## silicon hexaboride [R-3m]
r²SCAN results
first-neighbor distance r(B–B): 1.73 angstrom
nearest-neighbour bond length d(Si–B): 1.98 angstrom

## CsIrWO6 [Imma]
r²SCAN results
E_form: -1.75 eV/atom

## LiMnIO6 [P312]
r²SCAN shifted to the HSE06 gap results
refractive index at 589 nm (E ⊥ c): 2.21
nc(589 nm): 1.96

## Ca2Au2In [Immm]
r²SCAN results
(ρλ)_max (worst transport axis): 20.7 ×10⁻¹⁶ Ω m²

## potassium trichlorocadmate [Pnma]
r²SCAN + spin-orbit coupling results
spin splitting of the valence band: 0.00 meV
VB spin-splitting coefficient α: 0.00 eV Å
spin splitting ΔCB: 0.00 meV
linear spin-splitting coefficient of the conduction band: 0.00 eV Å

## Ni9IrZn2 [P4/mmm]
r²SCAN results
average QTAIM charge of Ni: -0.01 e
average QTAIM charge of Ir: -0.50 e
average QTAIM charge of Zn: 0.31 e

## ZrCoBi [F-43m]
r²SCAN shifted to the HSE06 gap results
refractive index n (λ → ∞): 4.12
optical dielectric constant: 17.0
real refractive index (589 nm): 5.52
photon energy at which the direct absorption coefficient reaches 1 μm⁻¹: 2.27 eV
theoretical energy difference ΔE (absorption onset minus band gap): 0.96 eV
photon energy at which the direct absorption coefficient reaches 10 μm⁻¹: 2.32 eV

## KYCrCl6 [C2/c]
r²SCAN+U+rVV10 results
formation energy relative to the convex hull: 33 meV/atom
density: 2.53 g/cc